First-principles data

Task: estimate the G0W0 from HSE06 result for CdGeSbAs [Cc] (start: HSE06).
Answer: min. Eg^dir (G0W0, HSE06 start) 0.30 eV and difference between the lowest direct and fundamental band gaps (E_dir − Eg) from G₀W₀ on top of HSE06 0.00 eV